crystal  space group  case  theory  result
LaFeCN(100) surface  P4/nmm, No. 129  9.0 Å thick film  GGA-PBEsol  electronic density of states near the Fermi level (within about 0.2 eV) 0.476 states/eV per atom
ZrNiSi₂(001) surface  Cmcm, No. 63  7.6 Å thick film  GGA-PBEsol  electronic density of states near the Fermi level (within about 0.2 eV) 0.524 states/eV per atom
MnNiCu2  I4/mmm  (100) surface, 3.5 Å film  r²SCAN  electronic density of states near the Fermi level (within about 0.2 eV) 0.531 states/eV per atom; spin polarization ratio near the Fermi energy -27.23 %; largest atomic spin magnetic moment 4.105 μ_B
Rh₅Cu  P4/mmm, No. 123  -  SOGGA  electronic density of states near the Fermi level (within about 0.2 eV) 1.333 states/eV per atom